According to r2SCAN, PdPtBa2Ge4 (space group Amm2) has a V/N of 23.5 A^3/atom.

At the r2SCAN level, CoLaGe2 (space group Cmcm) shows a V/N of 19.2 A^3/atom.

According to TM, TaMo4Se10 (space group P1) (remark: doubtful: it includes the strain energy of another functional's geometry) has an E_form of -0.76 eV per atom.

According to r2SCAN, GaSnBO4 (space group Pnma) has a V/N of 12.1 A^3/atom.

At the PET-OMat-S (machine-learned potential) level, Nb5WSi4 (space group P4/mmm) shows a lowest zone-center optical phonon frequency (negative if imaginary) of 27.82 1/cm.

According to WC, CdSiF6 (space group R-3) has an E_form of -2.81 eV per atom.

According to SevenNet-l3i5 (machine-learned potential), PdAu4Ag3 (space group I4/mmm) (+2.4% biaxial strain in the (001) plane) has an E(ε) − E(0) of 4.619 meV/atom and a mean in-plane normal stress in the tension-positive convention of 1.594 GPa.

According to PET-OMAD-S (machine-learned potential), Ga4In3AlAs6Sb2 (space group Pm) (remark: without LO-TO splitting) has a maximum zone-center phonon frequency (no LO-TO splitting) of 333 1/cm.

According to HSE06+D3, C5N4 (space group R3c) (+6.75% [1-100]/[11-20] shear strain) has a theoretical minimum direct band gap of 7.567 eV, an E(ε) − E(0) of 1.596 meV/atom and a σ_shear of 0.476 GPa.

At the PET-OMat-S (machine-learned potential) level, Si2CO6 (space group C2) ((001) in-plane biaxial strain of +1%) shows an E(ε) − E(0) of 1.128 meV/atom and a mean in-plane normal stress in the tension-positive convention of 1.623 GPa.

According to B3LYP, ordered Si0.5Sn0.5 (space group P3m1) (remark: doubtful: the k-mesh, or the interpolation on it, may be too coarse) has a theoretical minimum direct band gap of 1.431 eV.

According to HSE06, GaAuSe2 (space group P-4m2) (constrained to the AgGaSe2 lattice) has a theoretical band gap E_g of 0.00 eV.

According to WC, Au2Ca (space group P6/mmm) has a near-Fermi-level density of states (DOS, window half-width ≈ 0.2 eV) of 0.302 states/eV per atom.

At the rVV10 level, XeC2O4F2 (space group C2/m) ((100) in-plane biaxial strain of -1.5%) shows a lattice parameter a of 6.363 angstrom, a length of lattice vector b of 9.887 angstrom, a c of 4.742 angstrom, a theoretical density of 2.868 g/cc, a mean NN distance of 1.467 angstrom and a shortest center-to-vertex distance in the Xe coordination polyhedron of 2.057 angstrom.

According to HSEsol, IrFe5 (space group Amm2) (remark: doubtful) has a total magnetic moment per atom of 2.47 μB per atom.

According to LDA, Cd4Se2STe (space group P1) (P1 ordered phase, 80% dissimilar pairs) (remark: doubtful: it includes the strain energy of another functional's geometry) has an energy difference ΔE with respect to the Cm ordered configuration of -6.776 meV/atom.